Calculated properties

orthorhombic In1 O2 S2 V1 (Cmmm) | PBE | formation energy per atom: -1.1 eV/atom
Sn4S5Se3 (R3m) | PET-OMAD-S (machine-learned potential) | formation energy per atom: -0.4 eV/atom
tetragonal Al1 La2 O6 Ru1 (P4/mmm) | r²SCAN | formation energy per atom: -2.9 eV/atom
trigonal Cr1 Mo2 N4 Ta1 (P3m1) | PBEsol (remark: doubtful) | formation energy per atom: -0.8 eV/atom
Ti2PdNiSi2 (P21/m) | RPBE (remark: doubtful: it includes the strain energy of another functional's geometry) | formation energy per atom: -0.8 eV/atom
orthorhombic Ge1 Ni1 Pd1 (Pmn21) | PBEsol | formation energy per atom: -0.4 eV/atom
orthorhombic P3 Ta2 (Pnma) | LAK (remark: doubtful: it includes the strain energy of another functional's geometry) | formation energy per atom: -0.5 eV/atom
MnNi2Si (P42/mmc) | PET-OMat-S (machine-learned potential) (remark: not the ground state) | formation energy per atom: -0.3 eV/atom
PbZnSeTe (Pmm2) | r2SCAN+D3(BJ) (remark: doubtful: it includes the strain energy of another functional's geometry) | formation energy per atom: -0.4 eV/atom
tetragonal Ba2 O6 Pb1 Ti1 (P4mm) | SevenNet-0 (machine-learned potential) | formation energy per atom: -2.4 eV/atom
Sn2InAl3O8 (Cm) | SevenNet-0 (machine-learned potential) | formation energy per atom: -2.2 eV/atom
InScPBr (P4mm) | MACE-MPA-0 (machine-learned potential) (remark: doubtful: it includes the strain energy of another functional's geometry) | formation energy per atom: -0.7 eV/atom
orthorhombic ordered Sn0.75Si0.25O2 (Pmm2) | MACE-MPA-0 (machine-learned potential) | formation energy per atom: -2.0 eV/atom
CuZnO2 (P4/nmm) | rev-vdW-DF2 | formation energy per atom: -0.9 eV/atom
orthorhombic ordered Na0.5Li0.5CuO (Immm) | MACE-MPA-0 (machine-learned potential) | formation energy per atom: -1.1 eV/atom
tetragonal O6 Pb2 Si1 Ti1 (P4/mmm) | vdW-DF-C09 | formation energy per atom: -2.4 eV/atom